First-principles data

With r²SCAN+rVV10, we obtain for Au2P2Se6Tl2 (C2/m, monoclinic) a field gradient Vzz (Au) of -44.7 ×10²¹ V/m², a field gradient's asymmetry (Au) of 0.19, a quadrupole coupling size (Au) of 591 MHz and a highest NQR line (Au) of 297 MHz.
Calculations on AgCoF6K2 (C2/m, monoclinic) with r²SCAN+U yield an electrons per atom (filled shells, K 3p) of 6.0, a band centre from the valence band top (filled shells, K 3p) of -12.12 eV, an electrons per atom (filled shells, Ag 4d) of 9.9, a band centre from the valence band top (filled shells, Ag 4d) of -1.23 eV, an electrons per atom (filled shells, Co 3d) of 6.7 and a band centre from the valence band top (filled shells, Co 3d) of -5.66 eV.
Calculations on IrNi2Pt (P4/mmm, tetragonal) with r2SCAN yield a field gradient Vzz (Ir) of 7.64 ×10²¹ V/m² and a field gradient's asymmetry (Ir) of 0.00.
Calculations on Br6HgIn2Np (R3, rhombohedral) with r²SCAN+U yield a field gradient Vzz (Hg) of -1.75 ×10²¹ V/m², a field gradient's asymmetry (Hg) of 0.00, a quadrupole coupling size (Hg) of 16.4 MHz and a highest NQR line (Hg) of 8.20 MHz.
With r²SCAN+rVV10, we obtain for ordered Ta0.25Nb0.75Te2 (P-6m2, hexagonal) an elastic constant (C33) of 28.4 GPa.
With HSE06, we obtain for Ba2ZnPtO6 (Fm-3m) a sizes of the largest moments within atomic spheres (Pt) of 0.72 μB and a sizes of the largest moments within atomic spheres (O) of 0.19 μB.
Calculations on a substitutional Mn impurity at the Ti site (Mn_Ti) in barium pentatitanate (P21/c, monoclinic) (site 4e at 0.49 0.17 0.07) with r²SCAN with HSE06 band edges yield a zero phonon line (hole capture at charge -1) of 3.03 eV, a relaxation energy (hole capture at charge -1) of 1.07 eV, a mean phonon energy (hole capture at charge -1) of 72 meV, a lower bound on the Huang Rhys factor (hole capture at charge -1) of 14.8, a classical barrier to nonradiative capture (hole capture at charge -1) of 0.90 eV and an emission peak if radiative (hole capture at charge -1) of 1.96 eV.
With r²SCAN with HSE06 band edges, we obtain for Pb on Bi's site in LuBi(BO3)2 (R-3) (in the growth that favours it most) a formation energy with Fermi level at valence band top (charge +1) of -0.37 eV.
Calculations on RbOsO4F (C2/m) with r2SCAN yield a quadrupole coupling size (Os) of 187 MHz and a highest NQR line (Os) of 96.0 MHz.
Calculations on electrons in Y3Rh9Sn3Si2 (P-62m) with HSE06 + SOC yield a Seebeck coefficient at 300 K (doping 1e+18 per cm³) of -4 μV/K, a Seebeck coefficient at 300 K (doping 1e+19 per cm³) of -4 μV/K and a Seebeck coefficient at 300 K (doping 1e+20 per cm³) of -5 μV/K.
With r2SCAN, we obtain for MgAuGa3 (P21/m) a quadrupole coupling size (Au) of 169 MHz and a highest NQR line (Au) of 85.0 MHz.
Calculations on CrMgRh2 (P4/mmm, tetragonal) with r²SCAN + SOC yield an orbital moments (spins along c, Cr) of 0.002 μB and an orbital moments (spins along a, Cr) of -0.001 μB.
With r²SCAN with HSE06 band edges, we obtain for Ba on Sb's site in BaSbO2Cl (Cmcm) (in the growth that favours it most) (remark: further charges may be stable) a formation energy with Fermi level at valence band top (charge 0) of 1.61 eV and a formation energy with Fermi level at valence band top (charge -1) of 2.92 eV.
Calculations on ordered LiVSe0.5S1.5 (P3m1, trigonal) with HSE06 yield a theoretical least direct gap of 1.21 eV.
Calculations on YFeRuSi2 (I-4m2) with r²SCAN + SOC yield a magnetic anisotropy energy of 0.18 meV per magnetic atom.
Calculations on Au-197 Moessbauer spectrometry of AuBaI6 (P-1, triclinic) with r²SCAN+rVV10 yield a quadrupole splitting (Au) of 1.12 mm/s, a field gradient Vzz (Au) of 10.2 ×10²¹ V/m² and a field gradient's asymmetry (Au) of 0.45.